Calculated properties

alpha-quartz SiO₂ [P3₂21], at 4 GPa / DFT (PBEsol) / mean electron effective mass: 0.48 m_e; vs measured: SiO2 (amorphous): electron mass = 0.5 m_e (film, tunnelling effective mass, thermally grown thin oxide, Fowler-Nordheim tunnelling)
InGaB2N4 [Pm] / MACE-MPA-0 (machine-learned potential) / shear modulus (Hill average): 52.78 GPa / Young's modulus (Hill average): 140.5 GPa / Poisson's ratio (Hill average): 0.331 / longitudinal speed of sound in a polycrystal: 6.474 km/s / transverse speed of sound in a polycrystal: 3.255 km/s / elastic Debye temperature: 489.8 K